Computed values

InAl₂GaS₆ (R3); r2SCANh; calculated maximum gap around the Fermi energy 2.944 eV; calculated HOMO-LUMO gap 2.944 eV
CsCl-type SiRu (Pm-3m); PBEsol; mean density of states in a window of roughly ±0.4 eV centred on EF 0.143 states/eV per atom
zinc-blende CdS (F-43m), (110) surface plane, 12.4 Å thick film; HSEsol; calculated minimum vertical band gap 2.359 eV [lab value: bulk CdS (sphalerite, F-43m): band gap = 2.42 eV (298 K)]
hcp Ag (P6₃/mmc), (10-10) surface plane, 9.9 Å thick film; PBE (remark: doubtful: it includes the strain energy of another functional's geometry); specific surface energy 0.7 J/m2 [lab value: Ag (Fm-3m): mean surface energy = 1.14 J/m²]
PbSnSTe (R3m), (11-20) surface plane, 6.6 Å thick film; PBE; average nearest-neighbor distance 2.742 angstrom; extent of the slab's atomic coordinates along the surface normal 4.610 angstrom; minimum interatomic distance 2.553 angstrom
TiC (Immm); PBE; mean density of states in a window of roughly ±0.4 eV centred on EF 0.163 states/eV per atom; free-carrier plasma energy averaged over all directions 3.600 eV; ρ0λ averaged over transport directions 23.18 10⁻¹⁶ Ω m²
Sr2CaO3 (P-3m1), H substituting for O (next to 3 Ca and 3 Sr), under -2.4% of biaxial strain in the (0001) plane ({111} on the underlying cubic axes), 1 in 12; PBE; lattice constant a 3.508 angstrom; lattice parameter c 8.968 angstrom; average distance from the dopant site to its 6 nearest neighbors 2.581 angstrom; relative change in volume per atom 0.274 %
ordered Ge₁.₅Si₁.₅N₄ (P-6), substitutional O impurity at the N site (next to 3 Si), 1 out of 16; PBEsol (remark: doubtful); net magnetic moment of the simulation cell (spin only) 0.126 μB; largest local spin magnetic moment μ_spin 0.005 μB
In₆P₃As₂Sb (P-4m2), neutral Sb on the As site, 24-atom simulation cell, with respect to the elemental phases; PBEsol (remark: doubtful); E_form 0.5 eV
AlInO₃ (R3c); MACE-MPA-0 (machine-learned potential) (remark: without LO-TO splitting); top zone-centre optical mode 650 cm^-1
Sr₃ZrHf₂O₉ (Cmmm); PBEsol; formation energy from the elements -3.4 eV atom⁻¹
skutterudite RhSb₃, (110) surface plane, 16.3 Å thick film; PET-OMat-S+D3(BJ) (machine-learned potential); specific surface energy 1.3 J/m2